Mg2PtO4 [Imma] by DFT (r2SCAN) -> magnetic moment per atom 0.00 μB per atom